Simulation summary

polar orthorhombic (Pca21) HfO2 with Be on 3.12% of the cation sites and compensating vacancies on 1.56% of the O sites, (001) film at -2% biaxial strain, one quasi-random Hf31BeO63 cell, single domain, axis 1 the long one and 3 along the polarization as counted from fluorite; DFT (LDA) (remark: not checked against measurements); elastic constant C44: 90 GPa; elastic constant C55: 97 GPa; elastic constant C66: 145 GPa
third transition state in the aqueous cleavage of the Si-O bond of Si(OH)3-OSi(OH)3 (a cluster model of SiO2) by HF2⁻ with NH4⁺, 3 further explicit waters, etchant at 1 mol/L, its parts already together, associative path; at this point: Si-O breaks; ωB97M-V/SMD//B3LYP-D4; Si-O Wiberg bond order (bond to the leaving group): 0.22; intrinsic atomic orbital charge on the central Si: 1.95 e; intrinsic atomic orbital charge on the leaving O: -0.88 e
rock salt Al0.83Sc0.17N with Gd on 8.33% of the cation sites, stress-free, one quasi-random Al36Sc8Gd4N48 cell; r2SCAN+rVV10; effective coordination number of N: 5.5; mean bond length of N: 2.087 Å
water-solvated [Co(OH)₂(H₂O)₄] complex, S = 3/2 state in an octahedral environment; ωB97M-V/SMD//B3LYP-D4 with no outer waters; HOMO energy: -8.922 eV; LUMO energy (may be a diffuse state): 0.554 eV; continuum solvation energy: -177.4 kJ/mol; dipole moment: 0.12 D
the gas-phase reaction SiF3(NH2) → SiF2(NH2) + F; a collision-limit estimate on ωB97M-V//PBE0-D3(BJ) (remark: not checked against measurements); log10 of an upper bound on the high-pressure rate constant in s⁻¹ (200 °C): -58.0; log10 of an upper bound on the high-pressure rate constant in s⁻¹ (300 °C): -44.8; log10 of an upper bound on the high-pressure rate constant in s⁻¹ (400 °C): -35.6
surface reaction CH₃C(CH)CH₂(ads) + O(ads) → CH₃C(CH)CH(ads) + OH(ads) on Mo(110); harmonic transition-state theory on rev-vdW-DF2 (remark: this method missed its lab check on barriers); log10 of the forward rate constant in s⁻¹ (200 °C, per site at unit coverages): 0.3; log10 of the forward rate constant in s⁻¹ (300 °C, per site at unit coverages): 2.6; log10 of the forward rate constant in s⁻¹ (400 °C, per site at unit coverages): 4.1; log10 of the backward rate constant in s⁻¹ (300 °C, per site at unit coverages): 7.9
neutral Ge–Si bond hydrolysis in GeH(SiH₃)(OH)–SiH₃ (SiGe cluster model) in water, +3 explicit H2O, pure H2O, direct, no adduct; LC-ωPBE-D3(BJ)/SMD//B3LYP-D4 (remark: this method missed its lab check; the change with temperature is unreliable; ωB97M-V's barriers for Ge and SiGe are far above those from measured etch rates); log10 of the Eyring rate per bond in s⁻¹ (80 °C, in pure water): -14.6; log10 of the Eyring rate per bond in s⁻¹ (160 °C, in pure water): -11.0
removal of SiCl₃ from gaseous Co(SiCl₃)(CO)₃ to leave Co(CO)₃; PBE0-D3(BJ)//ωB97X-D3(BJ) (remark: not checked against measurements; the double hybrid and the other functionals disagree); bond dissociation energy at 0 K: 2.13 eV
the gas-phase dissociation TeCl(NCO) → Te(NCO) + Cl; r2SCAN-D4//ωB97X-D3(BJ) (remark: not checked against measurements); bond dissociation energy at 0 K: 2.57 eV
TiN (titanium nitride) (#225), freestanding NW (wire axis ∥ [100], D = 1.19 nm), 50-atom Ti₂₅N₂₅ repeat unit, axial transport at 300 K; DFT-r2SCAN (remark: not checked against measurements); ballistic conductance: 16.5 G₀; ballistic conductance per cross-sectional area: 1.14 ×10¹⁵ S/m²; ratio to the bulk's ballistic conductance per area: 1.02; ratio to the bulk's conductivity (at the same constant relaxation time): 0.840
reaction AlCpCl2* → AlCl2* + (Cp)* on Al-terminated θ-CuAl2(001); RPBE//rev-vdW-DF2 (remark: this method puts whole depositions too far uphill); reaction energy (each species adsorbed separately): -0.03 eV
Ru(PF₃)₅* dissociation into Ru(PF₃)₄* and PF₃* on I-precovered Ru(0001) (2.5 I/nm²), slab cell with a surface area of 1.59 nm²; harmonic transition-state theory on RPBE//rev-vdW-DF2 (remark: the layer has a lower arrangement that the search missed; the search may have missed a lower arrangement of the layer; the saddle is mainly another motion than the bond's breaking; may be too fast, as any rise to the separated fragments isn't counted; a reactant or product has no intact minimum; further bonds break past the saddle; the reactant is unbound in this method, so this means little); log10 of the forward rate constant in s⁻¹ (200 °C): -6.7; log10 of the forward rate constant in s⁻¹ (300 °C): -3.6; log10 of the forward rate constant in s⁻¹ (400 °C): -1.3